DFT results

amorphous In-Ga-Zn oxide (In:Ga:Zn = 5:1:6), O atom (bonded to 1 In and 3 Zn; 2.79 Å from the defect) at interstitial H (charge -1; as H on metal; nearest metals Zn at 1.6 Å, Zn at 1.7 Å, In at 3.1 Å, In at 3.4 Å and Zn at 3.4 Å) by r²SCAN (remark: not checked against measurements; a learned potential made the glass; usually not the lowest form at this charge; includes a lasting rearrangement of the glass; without the cell's charged background, about 0.2 eV higher per unit of positive charge; with the core hole its sign may differ) → O 1s BE shift (initial state only) vs. mean O BE of the defect-free film -0.34 eV, O 1s BE shift (initial state only, same atom, defective minus pristine) -0.12 eV
Ga-Zn-O in the amorphous phase (Ga:Zn at. ratio 2:1), O atom (bonded to 2 Ga and 1 Zn; 2.74 Å from the defect) at an O vacancy (charge 0; the missing O was bonded to 2 Ga and 1 Zn; nearest metals Ga at 1.4 Å, Ga at 1.7 Å, Zn at 2.3 Å, Ga at 3.1 Å and Ga at 3.1 Å) by r²SCAN (remark: not checked against measurements; a learned potential made the glass; with the core hole its sign may differ) → O 1s BE shift (initial state only) vs. mean O BE of the defect-free film 0.42 eV, O 1s BE shift (initial state only, same atom, defective minus pristine) 0.08 eV
In-Zn-O in the amorphous phase (In:Zn at. ratio 5:1), O atom (bonded to 1 In and 3 Zn; 3.18 Å from the defect) at an O vacancy (charge 0; the missing O was bonded to 2 In and 1 Zn; nearest metals Zn at 1.7 Å, In at 2.1 Å, In at 2.5 Å, Zn at 2.7 Å and In at 3.0 Å) by r²SCAN (remark: not checked against measurements; a learned potential made the glass; it may ionize in a larger cell; with the core hole its sign may differ) → O 1s BE shift (initial state only) vs. mean O BE of the defect-free film 0.37 eV, O 1s BE shift (initial state only, same atom, defective minus pristine) 0.13 eV
In-Zn-O in the amorphous phase (In:Zn at. ratio 1:5), O atom (bonded to 2 In and 2 Zn; 3.22 Å from the defect) at an O vacancy holding one H (charge +1; as H on metal; the missing O was bonded to 4 Zn; nearest metals Zn at 1.9 Å, Zn at 2.0 Å, Zn at 2.1 Å, Zn at 2.1 Å and Zn at 3.5 Å) by r²SCAN (remark: not checked against measurements; a learned potential made the glass; without the cell's charged background, about 0.2 eV higher per unit of positive charge; with the core hole its sign may differ) → O 1s BE shift (initial state only) vs. mean O BE of the defect-free film 0.23 eV, O 1s BE shift (initial state only, same atom, defective minus pristine) 0.11 eV
In-Zn-O in the amorphous phase (In:Zn at. ratio 1:2), O atom (bonded to 4 Zn; 3.22 Å from the defect) at an O vacancy (charge +2; the missing O was bonded to 1 In and 3 Zn; nearest metals Zn at 2.5 Å, In at 2.8 Å, Zn at 2.9 Å, Zn at 3.0 Å and Zn at 3.1 Å) by r²SCAN (remark: not checked against measurements; a learned potential made the glass; without the cell's charged background, about 0.2 eV higher per unit of positive charge; with the core hole its sign may differ) → O 1s BE shift (initial state only) vs. mean O BE of the defect-free film 0.23 eV, O 1s BE shift (initial state only, same atom, defective minus pristine) 0.12 eV
amorphous 1:4:1 indium-gallium-zinc oxide, O atom (bonded to 1 In and 3 Ga; to 1 In and 2 Ga without the defect; 3.20 Å from the defect) at an O vacancy holding two H (charge +2; as one H on metal and a hydroxyl; the missing O was bonded to 2 Ga and 1 Zn; nearest metals Ga at 1.8 Å, Ga at 1.9 Å, Zn at 2.6 Å, Ga at 2.9 Å and Ga at 3.7 Å) by r²SCAN (remark: not checked against measurements; a learned potential made the glass; without the cell's charged background, about 0.2 eV higher per unit of positive charge; with the core hole its sign may differ) → O 1s BE shift (initial state only) vs. mean O BE of the defect-free film 0.75 eV, O 1s BE shift (initial state only, same atom, defective minus pristine) 0.90 eV
Ga-Zn-O in the amorphous phase (Ga:Zn at. ratio 1:5), O atom (bonded to 4 Zn; 3.97 Å from the defect) at interstitial H (charge -1; as a hydroxyl; nearest metals Zn at 2.5 Å, Zn at 2.5 Å, Zn at 2.6 Å, Zn at 2.6 Å and Zn at 2.9 Å) by r²SCAN (remark: not checked against measurements; a learned potential made the glass; it may ionize in a larger cell; metals trap two of the electrons, and in HSE06 such forms are almost never as stable as charge +1; includes a lasting rearrangement of the glass; without the cell's charged background, about 0.2 eV higher per unit of positive charge; with the core hole its sign may differ) → O 1s BE shift (initial state only) vs. mean O BE of the defect-free film 0.05 eV, O 1s BE shift (initial state only, same atom, defective minus pristine) -0.09 eV
Ga-Zn-O in the amorphous phase (Ga:Zn at. ratio 5:1), O atom (of a hydroxyl; neighbours Ga at 1.89 Å (which has 4 O), Ga at 1.90 Å (4 O); H at 0.991 Å; 0.99 Å from the defect) at interstitial H (charge +1; as a hydroxyl; nearest metals Ga at 2.4 Å, Ga at 2.5 Å, Ga at 2.7 Å, Ga at 3.1 Å and Ga at 3.4 Å) by r²SCAN (remark: not checked against measurements; a learned potential made the glass; includes a lasting rearrangement of the glass; without the cell's charged background, about 0.2 eV higher per unit of positive charge; with the core hole its sign may differ) → O 1s BE shift (initial state only) vs. mean O BE of the defect-free film 1.26 eV, O 1s BE shift (initial state only, same atom, defective minus pristine) 1.06 eV
amorphous 1:2:1 indium-gallium-zinc oxide, O atom (bonded to 2 Ga and 1 Zn; to 1 In, 2 Ga and 1 Zn without the defect; 2.85 Å from the defect) at interstitial H (charge +1; as a hydroxyl; nearest metals Ga at 2.3 Å, Ga at 2.4 Å, In at 2.8 Å, Ga at 2.9 Å and In at 3.0 Å) by r²SCAN (remark: not checked against measurements; a learned potential made the glass; includes a lasting rearrangement of the glass; without the cell's charged background, about 0.2 eV higher per unit of positive charge; with the core hole its sign may differ) → O 1s BE shift (initial state only) vs. mean O BE of the defect-free film 0.11 eV, O 1s BE shift (initial state only, same atom, defective minus pristine) -0.03 eV
amorphous 3:2:1 indium-gallium-zinc oxide, O atom (bonded to 2 In, 1 Ga and 1 Zn; 3.86 Å from the defect) at interstitial H (charge +1; as a hydroxyl; nearest metals Ga at 2.4 Å, Ga at 2.6 Å, Ga at 2.6 Å, In at 2.6 Å and In at 2.9 Å) by r²SCAN (remark: not checked against measurements; a learned potential made the glass; without the cell's charged background, about 0.2 eV higher per unit of positive charge; with the core hole its sign may differ) → O 1s BE shift (initial state only) vs. mean O BE of the defect-free film 0.25 eV, O 1s BE shift (initial state only, same atom, defective minus pristine) 0.26 eV
In-Ga-O in the amorphous phase (In:Ga at. ratio 2:1), O atom (bonded to 4 In; 3.49 Å from the defect) at interstitial H (charge -1; as a hydroxyl; nearest metals In at 2.8 Å, In at 2.9 Å, Ga at 2.9 Å, In at 3.0 Å and In at 3.1 Å) by r²SCAN (remark: not checked against measurements; a learned potential made the glass; metals trap two of the electrons, and in HSE06 such forms are almost never as stable as charge +1; includes a lasting rearrangement of the glass; without the cell's charged background, about 0.2 eV higher per unit of positive charge; with the core hole its sign may differ) → O 1s BE shift (initial state only) vs. mean O BE of the defect-free film 0.04 eV, O 1s BE shift (initial state only, same atom, defective minus pristine) 0.08 eV
amorphous In-Ga oxide (In:Ga = 1:2), O atom (bonded to 1 In and 2 Ga; 3.45 Å from the defect) at interstitial H (charge -1; as a hydroxyl; nearest metals Ga at 2.4 Å, Ga at 2.5 Å, Ga at 2.6 Å, Ga at 2.6 Å and In at 2.8 Å) by r²SCAN (remark: not checked against measurements; a learned potential made the glass; metals trap two of the electrons, and in HSE06 such forms are almost never as stable as charge +1; includes a lasting rearrangement of the glass; without the cell's charged background, about 0.2 eV higher per unit of positive charge; with the core hole its sign may differ) → O 1s BE shift (initial state only) vs. mean O BE of the defect-free film -0.84 eV, O 1s BE shift (initial state only, same atom, defective minus pristine) -0.17 eV
In-Zn-O in the amorphous phase (In:Zn at. ratio 1:3), O atom (bonded to 3 In; 3.78 Å from the defect) at an O vacancy (charge +2; the missing O was bonded to 3 In and 1 Zn; nearest metals In at 2.0 Å, Zn at 2.3 Å, In at 2.4 Å, In at 2.7 Å and In at 3.5 Å) by r²SCAN (remark: not checked against measurements; a learned potential made the glass; includes a lasting rearrangement of the glass; without the cell's charged background, about 0.2 eV higher per unit of positive charge; with the core hole its sign may differ) → O 1s BE shift (initial state only) vs. mean O BE of the defect-free film -0.29 eV, O 1s BE shift (initial state only, same atom, defective minus pristine) 0.23 eV
amorphous InGaZnO4 of low density (4.75 g/cm³), O atom (bonded to 1 In, 1 Ga and 1 Zn; 3.04 Å from the defect) at an O vacancy holding one H (charge -1; as H on metal; the missing O was bonded to 2 In, 1 Ga and 1 Zn; nearest metals In at 1.7 Å, Ga at 2.0 Å, In at 2.4 Å, Zn at 2.7 Å and Zn at 3.4 Å) by r²SCAN (remark: not checked against measurements; a learned potential made the glass; it may ionize in a larger cell; metals trap two of the electrons, and in HSE06 such forms are almost never as stable as charge +1; without the cell's charged background, about 0.2 eV higher per unit of positive charge; with the core hole its sign may differ) → O 1s BE shift (initial state only) vs. mean O BE of the defect-free film 0.12 eV, O 1s BE shift (initial state only, same atom, defective minus pristine) -0.09 eV
Ga-Zn-O in the amorphous phase (Ga:Zn at. ratio 1:1), O atom (bonded to 3 Ga and 1 Zn; 3.01 Å from the defect) at interstitial H (charge +1; as a hydroxyl; nearest metals Ga at 2.4 Å, Zn at 2.7 Å, Ga at 2.8 Å, Zn at 2.8 Å and Ga at 3.4 Å) by r²SCAN (remark: not checked against measurements; a learned potential made the glass; without the cell's charged background, about 0.2 eV higher per unit of positive charge; with the core hole its sign may differ) → O 1s BE shift (initial state only) vs. mean O BE of the defect-free film 0.42 eV, O 1s BE shift (initial state only, same atom, defective minus pristine) 0.57 eV
amorphous In-Ga oxide (In:Ga = 3:1), O atom (bonded to 2 In and 2 Ga; 3.67 Å from the defect) at interstitial H (charge +1; as a hydroxyl; nearest metals Ga at 2.5 Å, In at 2.6 Å, In at 2.9 Å, In at 3.0 Å and In at 3.1 Å) by r²SCAN (remark: not checked against measurements; a learned potential made the glass; without the cell's charged background, about 0.2 eV higher per unit of positive charge; with the core hole its sign may differ) → O 1s BE shift (initial state only) vs. mean O BE of the defect-free film 0.33 eV, O 1s BE shift (initial state only, same atom, defective minus pristine) 0.08 eV
amorphous 2:1:3 indium-gallium-zinc oxide, O atom (bonded to 1 Ga and 2 Zn; 3.86 Å from the defect) at interstitial H (charge -1; as H on metal; nearest metals Ga at 1.6 Å, In at 1.9 Å, Zn at 2.7 Å, Zn at 3.0 Å and Ga at 3.2 Å) by r²SCAN (remark: not checked against measurements; a learned potential made the glass; usually not the lowest form at this charge; without the cell's charged background, about 0.2 eV higher per unit of positive charge; with the core hole its sign may differ) → O 1s BE shift (initial state only) vs. mean O BE of the defect-free film -0.19 eV, O 1s BE shift (initial state only, same atom, defective minus pristine) 0.08 eV
amorphous 3:1:1 indium-gallium-zinc oxide, O atom (bonded to 3 In and 1 Zn; 3.44 Å from the defect) at interstitial H (charge +1; as a hydroxyl; nearest metals In at 2.5 Å, Ga at 2.6 Å, In at 2.7 Å, In at 2.7 Å and In at 2.7 Å) by r²SCAN (remark: not checked against measurements; a learned potential made the glass; without the cell's charged background, about 0.2 eV higher per unit of positive charge; with the core hole its sign may differ) → O 1s BE shift (initial state only) vs. mean O BE of the defect-free film 0.92 eV, O 1s BE shift (initial state only, same atom, defective minus pristine) 0.34 eV
amorphous 2:3:1 indium-gallium-zinc oxide, O atom (bonded to 1 In and 2 Ga; 3.10 Å from the defect) at an O vacancy with one H 2.1 Å away (charge -1; as H on metal; the missing O was bonded to 1 In and 2 Ga; the metals nearest to the vacant site are Ga at 1.6 Å, Ga at 1.6 Å, In at 2.3 Å, Ga at 3.5 Å and Ga at 3.8 Å) by r²SCAN (remark: not checked against measurements; a learned potential made the glass; metals trap two of the electrons, and in HSE06 such forms are almost never as stable as charge +1; without the cell's charged background, about 0.2 eV higher per unit of positive charge; with the core hole its sign may differ) → O 1s BE shift (initial state only) vs. mean O BE of the defect-free film 0.08 eV, O 1s BE shift (initial state only, same atom, defective minus pristine) -0.17 eV
amorphous-phase Ga2O3, O atom (bonded to 3 Ga; 2.94 Å from the defect) at an O vacancy (charge 0; the missing O was bonded to 3 Ga; nearest metals Ga at 1.6 Å, Ga at 1.7 Å, Ga at 1.8 Å, Ga at 3.2 Å and Ga at 3.4 Å) by r²SCAN (remark: not checked against measurements; a learned potential made the glass; with the core hole its sign may differ) → O 1s BE shift (initial state only) vs. mean O BE of the defect-free film -0.29 eV, O 1s BE shift (initial state only, same atom, defective minus pristine) 0.04 eV
amorphous In-Ga-Zn oxide (In:Ga:Zn = 2:1:1), O atom (bonded to 3 In and 1 Zn; 3.64 Å from the defect) at interstitial H (charge +1; as a hydroxyl; nearest metals In at 2.5 Å, In at 2.5 Å, Ga at 2.5 Å, Ga at 2.5 Å and In at 2.9 Å) by r²SCAN (remark: not checked against measurements; a learned potential made the glass; without the cell's charged background, about 0.2 eV higher per unit of positive charge; with the core hole its sign may differ) → O 1s BE shift (initial state only) vs. mean O BE of the defect-free film 0.03 eV, O 1s BE shift (initial state only, same atom, defective minus pristine) 0.15 eV
amorphous In-Zn oxide (In:Zn = 2:1), O atom (bonded to 3 In and 1 Zn; 2.67 Å from the defect) at an O vacancy with one H 2.5 Å away (charge -1; as H on metal; the missing O was bonded to 4 In; the metals nearest to the vacant site are In at 1.6 Å, In at 1.9 Å, In at 2.4 Å, In at 2.6 Å and Zn at 3.6 Å) by r²SCAN (remark: not checked against measurements; a learned potential made the glass; it may ionize in a larger cell; metals trap two of the electrons, and in HSE06 such forms are almost never as stable as charge +1; without the cell's charged background, about 0.2 eV higher per unit of positive charge; with the core hole its sign may differ) → O 1s BE shift (initial state only) vs. mean O BE of the defect-free film 0.13 eV, O 1s BE shift (initial state only, same atom, defective minus pristine) 0.37 eV
amorphous 4:1:1 indium-gallium-zinc oxide, O atom (bonded to 3 In and 1 Zn; 2.51 Å from the defect) at an O vacancy with one H 2.9 Å away (charge -1; as H on metal; the missing O was bonded to 3 In and 1 Zn; the metals nearest to the vacant site are In at 1.9 Å, In at 2.1 Å, Zn at 2.2 Å, In at 2.2 Å and In at 3.6 Å) by r²SCAN (remark: not checked against measurements; a learned potential made the glass; it may ionize in a larger cell; metals trap two of the electrons, and in HSE06 such forms are almost never as stable as charge +1; without the cell's charged background, about 0.2 eV higher per unit of positive charge; with the core hole its sign may differ) → O 1s BE shift (initial state only) vs. mean O BE of the defect-free film 0.12 eV, O 1s BE shift (initial state only, same atom, defective minus pristine) 0.28 eV
amorphous In-Ga oxide (In:Ga = 1:1), O atom (bonded to 1 In and 3 Ga; 3.67 Å from the defect) at interstitial H (charge -1; as a hydroxyl; nearest metals Ga at 2.5 Å, In at 2.5 Å, In at 2.7 Å, In at 2.7 Å and In at 2.8 Å) by r²SCAN (remark: not checked against measurements; a learned potential made the glass; it may ionize in a larger cell; metals trap two of the electrons, and in HSE06 such forms are almost never as stable as charge +1; includes a lasting rearrangement of the glass; without the cell's charged background, about 0.2 eV higher per unit of positive charge; with the core hole its sign may differ) → O 1s BE shift (initial state only) vs. mean O BE of the defect-free film -0.20 eV, O 1s BE shift (initial state only, same atom, defective minus pristine) 0.24 eV
amorphous In-Ga-Zn oxide (In:Ga:Zn = 1:1:2), O atom (bonded to 2 In and 2 Zn; to 2 In and 1 Zn without the defect; 3.08 Å from the defect) at an O vacancy (charge 0; the missing O was bonded to 1 In, 1 Ga and 2 Zn; nearest metals Ga at 1.6 Å, In at 1.6 Å, Zn at 2.7 Å, Zn at 2.9 Å and Ga at 3.1 Å) by r²SCAN (remark: not checked against measurements; a learned potential made the glass; with the core hole its sign may differ) → O 1s BE shift (initial state only) vs. mean O BE of the defect-free film -0.52 eV, O 1s BE shift (initial state only, same atom, defective minus pristine) 0.41 eV
amorphous 1:3:6 indium-gallium-zinc oxide, O atom (bonded to 2 Ga and 1 Zn; 3.90 Å from the defect) at interstitial H (charge -1; as a hydroxyl; nearest metals Zn at 2.4 Å, Ga at 2.4 Å, Ga at 2.6 Å, Ga at 2.8 Å and Zn at 3.1 Å) by r²SCAN (remark: not checked against measurements; a learned potential made the glass; metals trap two of the electrons, and in HSE06 such forms are almost never as stable as charge +1; without the cell's charged background, about 0.2 eV higher per unit of positive charge; with the core hole its sign may differ) → O 1s BE shift (initial state only) vs. mean O BE of the defect-free film 0.63 eV, O 1s BE shift (initial state only, same atom, defective minus pristine) 0.04 eV
In-Ga-O in the amorphous phase (In:Ga at. ratio 1:5), O atom (bonded to 2 Ga; to 1 In and 2 Ga without the defect; 3.63 Å from the defect) at interstitial H (charge -1; as a hydroxyl; nearest metals Ga at 2.5 Å, Ga at 2.6 Å, Ga at 2.8 Å, Ga at 3.0 Å and Ga at 3.2 Å) by r²SCAN (remark: not checked against measurements; a learned potential made the glass; metals trap two of the electrons, and in HSE06 such forms are almost never as stable as charge +1; includes a lasting rearrangement of the glass; without the cell's charged background, about 0.2 eV higher per unit of positive charge; with the core hole its sign may differ) → O 1s BE shift (initial state only) vs. mean O BE of the defect-free film -1.01 eV, O 1s BE shift (initial state only, same atom, defective minus pristine) -0.62 eV
all-amorphous Al2O3-on-In3GaZn2O8 stack, model's only O atom bonded to two Al and two Zn in the amorphous Al2O3 in a stack by PBEsol on HSE06 geometries (remark: atoms' shifts narrowly missed their lab check; one small model of the interface) → O 1s initial-state CLS with respect to the average line position in the a-Al2O3 interior 0.74 eV
amorphous 3:1:2 indium-gallium-zinc oxide, O atom (bonded to 4 In; 3.10 Å from the defect) at an O vacancy with one H 3.3 Å away (charge -1; as H on metal; the missing O was bonded to 3 In and 1 Zn; the metals nearest to the vacant site are In at 1.7 Å, In at 2.1 Å, In at 2.5 Å, In at 2.7 Å and Zn at 3.7 Å) by r²SCAN (remark: not checked against measurements; a learned potential made the glass; it may ionize in a larger cell; metals trap two of the electrons, and in HSE06 such forms are almost never as stable as charge +1; without the cell's charged background, about 0.2 eV higher per unit of positive charge; with the core hole its sign may differ) → O 1s BE shift (initial state only) vs. mean O BE of the defect-free film 0.28 eV, O 1s BE shift (initial state only, same atom, defective minus pristine) 0.16 eV